{"formula": "bare Mo(110) surface", "case": "band of the torsion of CH3 bonded to three Mo (one mode per cell) at the reacting site after the step OMe* → O* + CH3* (earlier: OMe is adsorbed alone), cell area 1.1 nm²", "xc": "rev-vdW-DF2", "remark": "not checked against measurements; the product may have lower forms", "integrated IR absorption intensity per cell, polarised along the surface normal [km/mol]": 0.0}
{"formula": "TaAs", "sg": "I41md", "case": "isolated [100] nanowire with a diameter of 1.86 nm, made, wire stoichiometry Ta27As27, 54 atoms in the 1D unit cell, temperature 300 K, axial current flow", "xc": "r2SCAN", "remark": "not checked against measurements; partly reconstructed from the ideal cut; magnetic here, unlike the bulk, perhaps spuriously", "ballistic conductance [G₀]": 5.66, "ballistic conductance per unit cross-sectional area [×10¹⁵ S/m²]": 0.161, "Sharvin conductance per unit area relative to the bulk value": 3.94, "(σ/τ)/(σ/τ)_bulk at equal constant τ": 1.56, "G↑/(G↑ + G↓) in the ballistic limit (↑ = majority spin) [%]": 61}
{"formula": "Mo substituting for one Ti atom 1.0 Å beneath the Si-terminated (021) surface of C49-TiSi2", "case": "a shortest, c intermediate, b longest axis", "xc": "RPBE on rescaled rev-vdW-DF2 geometries", "remark": "the same calculation in rev-vdW-DF2 missed its lab check on pure metals; the real surface would probably be partly covered by its own adatoms", "ΔE_sub (Mo from Mo(s), Ti to Ti(s)) [eV]": 0.59, "energy change on moving the impurity to this site from an equivalent site 4.5 Å below the surface [eV]": -0.35}
{"formula": "gaseous SeCl(OSiMe3)", "case": "name: chloro(trimethylsiloxo)selenium", "xc": "binary-encounter-Bethe (BEB) theory on G0W0 levels//ωB97X-D3(BJ)", "remark": "not checked against measurements", "total electron ionization cross section at 70 eV [Å²]": 21.9, "total electron ionization cross section at 100 eV [Å²]": 21.1, "total electron ionization cross section at 200 eV [Å²]": 16.4, "total electron ionization cross section at 500 eV [Å²]": 9.43, "total electron ionization cross section at 1000 eV [Å²]": 5.67}
{"formula": "sapphire (Al2O3)", "case": "Cl_O–Zr_Al, lowest-energy structure taken separately for each charge", "xc": "HSE06", "remark": "the supercell may bias an open shell's anisotropy; not checked against measurements", "algebraically smallest eigenvalue of P_ij, the elastic dipole tensor, in the +1 charge state with E_F at the valence-band edge (positive if the crystal expands) [eV]": 28.1, "P_2 (principal elastic dipole components ordered P_1 ≤ P_2 ≤ P_3, positive = expansive), q = +1, E_F = E_VBM [eV]": 36.6, "largest principal elastic dipole component, q = +1, Fermi level referenced to and set at the VBM (positive sign for lattice dilation) [eV]": 42.9}
{"formula": "a-InGaZnO (In:Ga:Zn = 2:3:1)", "case": "Ga atom (with a share of the trapped electrons; neighbours O at 1.88, 1.90 and 1.91 Å; nearest metal Ga at 2.38 Å; 2.33 Å from the defect) at interstitial H (charge -1; as a hydroxyl; nearest metals Ga at 2.1 Å, Ga at 2.3 Å, In at 2.4 Å, Zn at 2.7 Å and Zn at 3.2 Å)", "xc": "LAK on r²SCAN geometries", "remark": "such values missed their lab check; a learned potential made the glass; the structure isn't a minimum in HSE06; metals trap two of the electrons, and in HSE06 such forms are almost never as stable as charge +1", "⁷¹Ga quadrupole coupling constant (C_Q) [MHz]": -25.1, "quadrupolar asymmetry parameter η_Q": 0.72}
{"formula": "AlAs", "sg": "F-43m", "case": "interstitial hydrogen at the 90° Shockley partial with an aluminum core, Burgers vector 1/6⟨112⟩, line along ⟨110⟩, glide plane (111), core structure: glide set, with the double-period reconstruction, one defect per 16.1 Å of line", "xc": "HSE06 on r²SCAN geometries", "remark": "not checked against measurements", "most stable charge state at the dislocation core with the Fermi level at mid-gap [e]": 1, "stable q (bulk site, E_F − E_V = E_g/2) [e]": -1, "(+1/-1) transition level above the bulk valence band maximum for the defect in bulk material [eV]": 1.04}
{"formula": "Hf0.5Zr0.5O2 (polar orthorhombic Pca2₁) doped with Sr on 3.12% of the cation sublattice and charge-balanced by vacancies on 1.56% of O sites", "case": "(111) thin film, in-plane biaxial strain -2%, one Zr16Hf15SrO63 quasirandom supercell, homogeneous ferroelectric switching along the polar/spacer layer-exchange path", "xc": "HSE06 on r²SCAN+rVV10 geometries", "remark": "not checked against measurements", "energy barrier to polarisation reversal, ΔE_b [meV per formula unit]": 38.3}
{"formula": "hexagonal La2O3", "sg": "P-3m1", "case": "N on O's site next to Si on La's site, charge -1, spin 1/2, on the O site with 4 La at a mean 2.39 Å, about C1 symmetry, nucleus: La with 7 O at 2.40 to 2.91 Å, 3.81 Å from the atom with the most spin", "xc": "DD-PBE0 on HSE06 geometries", "remark": "this charge is never the stable one; the cell is far too small for this state; the isotropic part lacks core polarization", "¹³⁹La Fermi contact hyperfine coupling [MHz]": 32.1, "¹³⁹La dipolar hyperfine term A_dip (A∥ = A_iso + 2A_dip) [MHz]": 10.6}
{"formula": "RhAl", "sg": "Pm-3m", "case": "Li impurity, rich limits from the elemental reference phases or the onset of spontaneous vacancy formation, neglecting secondary compound phases", "xc": "r2SCAN", "remark": "this method missed its lab check; may not be converged with the cell's size; this route is in doubt", "activation energy for Al-vacancy-mediated diffusion at equilibrium under Rh-rich conditions, referenced to the most stable site [eV]": 2.49, "Al-rich equilibrium activation enthalpy of diffusion via V_Al, with its most stable site as the zero of energy [eV]": 4.67}
{"formula": "amorphous HfOF2", "case": "reaction Hf* + 4 F* + 3 SiI4(g) → Hf vacancy + HfFI3(g) + 3 SiFI3(g) at a top Hf atom (originally bonded to 6 F), 1.39 nm² surface cell", "xc": "RPBE//r²SCAN+rVV10", "remark": "r2SCAN+rVV10 missed its lab check on which materials etch; one site of one small amorphous model", "overall ΔE per removed atom [eV]": 0.41}
{"formula": "a-InGaZnO (In:Ga:Zn = 1:2:1)", "case": "O atom (of those within 4 Å) whose 1s level changes most at an O vacancy holding one H (charge +1)", "xc": "r²SCAN ΔSCF", "remark": "not checked against measurements; a learned potential made the glass; without the cell's charged background, about 0.2 eV higher per unit of positive charge; some sites include a lasting rearrangement of the glass", "mean O 1s binding energy of 24 sites minus that of all O atoms in the defect-free film [eV]": 0.24, "O 1s chemical shift with respect to the average O 1s binding energy in the defect-free film, lowest of 24 sites [eV]": -0.92, "ΔBE(O 1s) relative to the O mean in the defect-free film (max of 24 sites) [eV]": 1.13, "ΔE_B(O 1s) averaged over the 5 sites with a first coordination shell of 2 Ga and 1 Zn, measured from the mean O value in the film without defects [eV]": 0.29, "ΔE_B(O 1s) averaged over the 3 sites with a first coordination shell of 2 In and 1 Ga, measured from the mean O value in the film without defects [eV]": 0.09, "ΔE_B(O 1s) relative to the O average in the defect-free film (mean of the 3 sites coordinated to 1 In, 1 Ga and 1 Zn) [eV]": 0.26}
{"formula": "Hf0.25Zr0.75O2 (polar orthorhombic Pca2₁) doped with Sr on 6.25% of the cation sublattice and charge-balanced by vacancies on 3.12% of O sites", "case": "0 GPa, one Zr23Hf7Sr2O62 quasirandom supercell, spatially uniform +P to −P switching, cross-plane oxygen motion through Pbcm", "xc": "PBEsol", "remark": "the same calculation in r2SCAN+rVV10 missed its lab check; real films switch at far lower fields", "homogeneous-switching coercive field from the path's steepest slope, forward [MV/cm]": 16.5, "intrinsic coercive field from the maximum slope of the switching path, backward [MV/cm]": 16.5}
{"formula": "germanium (111), monolayer hydrogen-terminated (one H per top Ge atom), after 4.8 H per nm² are replaced by chlorine", "case": "reaction H(surface) + HCl(g) → Cl(surface) + H2(g), 1.25 nm² surface cell", "xc": "rev-vdW-DF2//r²SCAN+rVV10", "remark": "r2SCAN+rVV10 missed its lab check on metals", "average ΔE of reaction over the coverage range from zero to the present coverage [eV]": -0.69, "mean differential reaction energy over the coverage step from 2.4 per nm² to this coverage [eV]": -0.63}
{"formula": "wurtzite AlN", "sg": "P63mc", "case": "Si_Al–Ti_Al, charge 0, spin 1, about C1 symmetry, nucleus: Ti with 4 N at 2.06 to 2.18 Å, part of the defect and with the most spin", "xc": "HSE06", "remark": "not checked against measurements", "⁴⁷Ti QCC [MHz]": -10.9, "electric field gradient asymmetry parameter": 0.28}
{"formula": "β-Ga2O3", "sg": "C2/m", "case": "Mg_Ga–Ga_i, charge +1, spin 1/2, on the Ga site with 6 O at a mean 2.00 Å, about C1 symmetry, nucleus: Ga with 4 O at 1.82 to 2.21 Å and 1 Ga at 2.48 Å, part of the defect and with the most spin", "xc": "DD-PBE0 on HSE06 geometries", "remark": "this charge is never the stable one", "⁶⁹Ga quadrupolar coupling constant C_Q [MHz]": -20.3, "site spin magnetisation (Voronoi-cell integration) [electrons]": 0.302}
{"formula": "polar orthorhombic (Pca21) Hf0.5Zr0.5O2 with Tm on 6.25% of the cation sites and compensating vacancies on 1.56% of the O sites", "case": "stress-free, one quasi-random Hf15Zr15Tm2O63 cell, single domain, axis 1 the long one and 3 along the polarization as counted from fluorite", "xc": "r2SCAN", "remark": "not checked against measurements", "e33 [C/m²]": -1.22, "e31 [C/m²]": -1.50, "e32 [C/m²]": -1.52, "e15 [C/m²]": -0.23, "e24 [C/m²]": 0.65}
{"formula": "amorphous ternary oxide containing indium and zinc in a mole ratio of 5 to 1", "case": "O atom (bonded to 2 In and 2 Zn; 3.59 Å from the defect) at interstitial H (charge +1; as a hydroxyl; nearest metals Zn at 2.5 Å, In at 2.6 Å, In at 2.7 Å, In at 2.9 Å and In at 3.1 Å)", "xc": "HSE06 on r²SCAN geometries", "remark": "such values missed their lab check; a learned potential made the glass", "¹⁷O C_Q [MHz]": 2.79}
{"formula": "CHCHCHCHC* → CCHCHCHC* + H* on Pt(111)", "xc": "RPBE//rev-vdW-DF2", "activation energy from the adsorbed reactant [eV]": 0.58}
{"formula": "β-Si3N4", "case": "Pd_Si, charge -3, spin 1/2, about C1 symmetry, nucleus: N with 2 Si at 1.65 Å and 1 Pd at 2.13 Å, 2.13 Å from the atom with the most spin", "xc": "r²SCAN on HSE06 geometries", "remark": "in a test radical the isotropic part was over 25% off the all-electron value", "¹⁴N isotropic hyperfine coupling constant [MHz]": 53.4, "¹⁴N anisotropic hyperfine constant b (A∥ = a + 2b) [MHz]": 7.95}
{"formula": "rhombohedral LaAlO3", "sg": "R-3c", "case": "Ca_La–H_i, lowest-energy structure taken separately for each charge", "xc": "HSE06", "remark": "the pair may not be bound; not checked against measurements", "E(2-/0) - E_VBM [eV]": 4.58}
{"formula": "amorphous ternary oxide containing indium and zinc in a mole ratio of 1 to 3", "case": "O atom (of a hydroxyl; neighbours Zn at 2.03 Å (which has 4 O), Zn at 2.11 Å (3 O), Zn at 2.16 Å (4 O); H at 0.969 Å; 0.97 Å from the defect) at interstitial H (charge -1; as a hydroxyl; nearest metals Zn at 2.4 Å, Zn at 2.4 Å, Zn at 2.7 Å, Zn at 2.8 Å and Zn at 2.9 Å)", "xc": "HSE06 on r²SCAN geometries", "remark": "such values missed their lab check; a learned potential made the glass; it may ionize in a larger cell; metals trap two of the electrons, and in HSE06 such forms are almost never as stable as charge +1; includes a lasting rearrangement of the glass", "¹⁷O C_Q [MHz]": -6.96, "quadrupolar asymmetry parameter η_Q": 0.55}
{"formula": "a 4-atom Al cluster on θ-TaN(0001), with a full layer of NH in the places of the next N", "xc": "PBEsol", "remark": "an idealized termination; the same calculation in r2SCAN+rVV10 missed its lab check; reactions weren't searched for, so a lower one may exist", "relative energy of the surface-bond-cleaving geometry versus the lowest-lying intact geometry [eV]": -2.22}
{"formula": "an O vacancy with added F near the interface of amorphous Al2O3 on bixbyite In2O3(001)", "case": "0.0 Å into the amorphous Al2O3 from interface 2", "xc": "HISS", "remark": "one site in one model; the defect moves or rebonds away from this site; not checked against measurements", "E_bind(F) (isolated-atom reference, exothermic positive, E_F = E_CBM of bixbyite In2O3) [eV]": 5.72}